Simulation summary

formula & space group & case & method & result \\
\hline
orthorhombic CsAuO$_2$ & Cmcm, no. 63 & - & an optimally tuned hybrid (PBE-based) & SR exact-exchange weight from optimal tuning 20.5 %; Wannier function spread (tuning orbital) 0.91 Å² \\
tetragonal Ag$_4$SiO$_4$ & P4$_2$/nmc, no. 137 & nonmagnetic calculation & DFT-r2SCAN & density 5.01 g/cm³; cohesive energy 4.08 eV atom⁻¹ \\
rhombohedral CuRhSe$_2$ & R3m, no. 160 & - & DFT-r2SCAN & magnetization M 0.00 μB/atom \\
orthorhombic RbMnCrF$_6$ & Imma, no. 74 & - & DFT-PBE & max. atomic moment 4.09 μ_B; volume magnetization μ$_{0M}$ 0.00 T; FM stabilisation energy against the most favourable competing order -11 meV per magnetic atom \\
In2CrAsTe3 & R3m & - & r²SCAN+rVV10 & formation enthalpy -0.39 eV atom⁻¹ \\
orthorhombic RbBi$_3$O$_4$Br$_2$ & Amm2, no. 38 & - & r²SCANh & computed minimum vertical gap between the valence and conduction bands 3.70 eV; density 7.17 g/cm³; energy relative to competing phases 20 meV atom⁻¹ \\
trigonal Y$_4$Ge$_2$BrCl$_3$ & P3m1, no. 156 & - & HSEsol & formation enthalpy -1.81 eV atom⁻¹ \\
tetragonal ZrSCl & I$\bar{4}$m2, no. 119 & - & DFT-r2SCAN & formation enthalpy -1.89 eV atom⁻¹ \\
monoclinic (HPOF$_2$)(PF$_3$) & P2$_1$/m, no. 11 & - & r²SCAN+D4 & formation enthalpy -2.21 eV atom⁻¹ \\
rhombohedral La$_2$SbTe & R$\bar{3}$m, no. 166 & - & DFT-r2SCAN & magnetization M 0.00 μB/atom \\
tetragonal TaBS$_4$ & I4$_1$/a, no. 88 & - & DFT-r2SCAN & density 5.65 g/cm³; energy relative to competing phases 307 meV atom⁻¹; cohesive energy 4.85 eV atom⁻¹ \\
Li5Mn2CuP4 & I-4 & - & DFT-r2SCAN & magnetization M 0.67 μB/atom \\